Simulation summary

According to r2SCAN+rVV10, NH2 on hydroxylated hexagonal La2O3(0001) at 10.0 OH nm⁻² (coverage 0.83 per nm², intact) (remark: not checked against measurements; one of several forms of this termination; the surface is metastable, as it has a lower form) has an electronic adsorption energy ΔE_ads, exothermic negative of -0.65 eV.

According to r2SCAN-D4/SMD//B3LYP-D4 with 12 explicit outer waters, [ZnF(H2O)5]⁺ + F⁻ ⇌ [ZnF2(H2O)4] + H2O in water (remark: the same calculation in ωB97M-V/SMD missed its lab check; the method's mean absolute error on like measurements is 1.9 log units) has a log10 of the association constant at 25 °C of -0.1.

At the transition-state theory on PBEsol with r2SCAN+rVV10's prefactor level, a single Cu adatom on W(110) with Pt in a quarter of its top layer (remark: not checked against measurements; the added element's arrangement is assumed) shows an adatom hop rate per path along the easy diffusion direction at 25 °C of 120000 s⁻¹, an adatom hop rate per path along the easy diffusion direction at 100 °C of 3.3e+06 s⁻¹, an adatom hop rate per path along the easy diffusion direction at 250 °C of 1.4e+08 s⁻¹ and an adatom hop rate per path along the easy diffusion direction at 400 °C of 1.2e+09 s⁻¹.

According to optB88-vdW//rev-vdW-DF2, the reaction MoOI2* → MoOI* + I* on Mo(111) (remark: the same calculation in rev-vdW-DF2 missed its lab check; a bond is so stretched that an adsorbate may be little more than its pieces) has an activation energy from the adsorbed reactant of 0.12 eV.

At the r2SCAN-D4//ωB97X-D3(BJ) level, the gas-phase ion-pair formation e⁻ + RuOBr2 → RuBr2⁺ + O⁻ + e⁻ (remark: not checked against measurements; a ground state's spin is unsure) shows a minimum energy thermochemically required for the reaction at 0 K of 12.21 eV.

At the a collision-limit estimate on ωB97M(2)//PBE0-D3(BJ) level, the gas-phase reaction Ti(iPr)4 → Ti(iPr)3 + iPr (remark: not checked against measurements) shows a log10(k∞,max/s⁻¹) at 200 °C of -6.8, a log10(k∞,max/s⁻¹) at 300 °C of -2.2 and a log10(k∞,max/s⁻¹) at 400 °C of 1.1.

According to r2SCAN+rVV10, the reaction Si-CH3 + H2O → Si-OH + CH4 of one molecule with one Si-CH3 bond in amorphous porous organosilicate (SiCOH) with a 2:3 molar ratio of methyl groups to silicon (Si27C18O45H54 structural model) (at one 1.83 Å bond picked for a low transition state, with the attacked Si bonded to 3 O and 1 C, and the leaving C to 3 H and 1 Si at angles of 110°, 110° and 112° to the bond, in the product) (remark: the glass is a bond-switching model) has a Si–O distance (attacked atom to the molecule's O) of 1.62 angstrom.

At the hybrid DFT (HSE06) level, the N_O defect in a-In-Ga-Zn-O with a cation ratio of In:Ga:Zn = 1:3:2 (at an O site originally bonded to Ga at 1.84 Å, Zn at 1.89 Å, In at 2.16 Å, Fermi level at the conduction band minimum, against ½N2 and ½O2) (remark: a learned potential made the glass; not checked against measurements, and a related check on crystals missed; one site in one model; may include the glass's own relaxation) shows a ΔEf (charge +1) of 5.91 eV and a ΔEf (charge -1) of 3.71 eV.